{"formula": "Na4KBr5", "sg": "Immm, no. 71", "xc": "mBEEF", "hole eff. mass (directional harmonic avg.) [m0]": 1.470}
{"formula": "Sr2HfSe4", "sg": "I4/mmm", "xc": "DFT-HSE06", "theoretical density [g/cm^3]": 5.421, "mean nearest-neighbor separation [Å]": 2.708, "a-axis length [Å]": 5.112, "unit cell dimension c [Å]": 15.70, "mean distance between the strontium site and the 9 closest atoms [Å]": 3.452}
{"formula": "HgAgSI", "sg": "Pmma, no. 51", "case": "biaxial ε_∥ = +2.4%, (001) plane", "xc": "DFT-PBEsol", "remark": "doubtful: it relaxed to a cell whose proportions differ from the given one's by over 8%", "hole eff. mass (directional harmonic avg.) [m0]": 1.040, "E_strain [meV/atom]": 2.991, "⟨σ_∥⟩ (tension positive) [GPa]": 0.659}
{"formula": "GaInP2", "sg": "R3m, no. 160", "case": "ordered, space group R3m, 25% unlike pairs", "xc": "DFT-PBEsol", "enthalpy of formation [eV/atom]": -0.3}